DFT results

* acetic acid adsorbed on bare tetragonal SrTiO3(001), TiO2-ended, coverage 0.83 per nm², reacted: split into C2H3O2 (on Ti) and H (on O), 1 O-H bond opened: rev-vdW-DF2//r²SCAN+rVV10 (remark: the real surface's reconstruction is left out; other products may be lower) adsorption energy with surface reaction, referenced to the gas-phase molecule (exothermic negative) -2.08 eV
* MoCl5 adsorbate on a hydroxylated In2O3(111) surface (bixbyite structure) with a bridging OH coverage of 3.4 per nm², coverage 0.56 per nm², reacted: split into MoOCl4 (with O from the surface, on In and O) and Cl (on In), 1 Mo-Cl bond opened: ωB97M-V//r²SCAN+rVV10 (remark: not checked against measurements; other products may be lower) adsorption energy with surface reaction, referenced to the gas-phase molecule (exothermic negative) -4.71 eV
* O3 adsorbed on GaN(0001), with three Cl for every four top Ga atoms, coverage 0.95 per nm², reacted: 2 of its O on 1 Ga, Cl came loose from the slab, and in the surface 4 Ga-Cl bonds opened and 2 Ga-Cl bonds formed: RPBE-D3//r²SCAN+rVV10 (remark: not checked against measurements; the slab has an unscreened polarization field; other products may be lower) adsorption energy with surface reaction, referenced to the gas-phase molecule (exothermic negative) 0.09 eV
* PH3 adsorbed on a clean 4H-SiC (11-20) slab, coverage 0.93 per nm², reacted: split into PH2 (on C) and H (on Si), 1 P-H bond opened: r²SCAN+rVV10 (remark: this method missed its lab check; other products may be lower) adsorption energy with surface reaction, referenced to the gas-phase molecule (exothermic negative) -2.64 eV